Calculated properties

Ga2InP3 (space group R3, #146), at p = 1.5 GPa | HSE06@PBE | theoretical band gap: 1.64 eV
AlAgSSe (space group Cc, #9), +1.5% biaxial strain parallel to (010), zero out-of-plane strain | PBEsol+D3(BJ) | mean electron mass: 0.17 electron masses
CdTi2N2 (space group P4mm, #99) | GGA-PBE | density: 4.721 g/cm³ | mean distance to the nearest neighbour: 2.065 Å | lattice constant a: 3.925 Å
KSc2AgTe4 (space group P2/m) | PET-MAD-S 1.6 (machine-learned potential) | shear modulus (Hill average): 13.22 GPa | Young's modulus (Hill average): 35.38 GPa
Nb2TaHf2C5 (space group C2/m, #12) | PET-OMat-S (machine-learned potential) | shear modulus (Hill average): 179.1 GPa | Young's modulus (Hill average): 439.7 GPa | Poisson's ratio (Hill average): 0.228 | longitudinal speed of sound in a polycrystal: 6.778 km/s | transverse speed of sound in a polycrystal: 4.025 km/s | elastic Debye temperature: 583.3 K
CdZn2SSe2 (space group P3m1), at 1 GPa | GGA-PBE | theoretical band gap: 1.28 eV
MnSbO3F (space group P2_1/c, #14) | PBE+U | largest spin moment on one atom: 4.600 μB
Zn5MgO6 (space group Cm, #8), uniaxial strain ∥ [100]: +2.4% | HSE06@PBE | theoretical smallest direct gap: 2.760 eV
Zr4S5Se3, isolated sheet, biaxial in-plane strain ε = +3.2% | GFN1-xTB (tight binding) | hole mass (harmonic mean over directions): 1.600 m_e | energy relative to the unstrained cell: 16.39 meV/atom | mean in-plane stress, positive in tension: 1.835 N/m
Zn2AsI (space group R3m, #160), (0001) in-plane biaxial strain of +1% | GGA-PBEsol | theoretical smallest direct gap: 0.259 eV
TiSe2, sheet, on the lattice of SnSe2 | DFT-LDA | lowest optical phonon at the zone centre (negative if imaginary): -72.29 cm⁻¹
Gd6Pt13Ga4 (space group Im-3m) | PBE+U | lattice constant a: 9.613 Å